First-principles data

crystal, space group, system, theory, dilute heat of solution of Mo [eV], molybdenum solution energy E_sol at saturation [eV], lattice volume change per dissolved molybdenum atom [Å^3]
FeB-type hafnium monoboride, "Pnma, #62", isolated Mo impurity, r2SCAN, 0.22, 0.49, -6.5
HfTi5C5, "C2/m, #12", isolated Mo impurity, r2SCAN, 0.54, 0.59, -0.8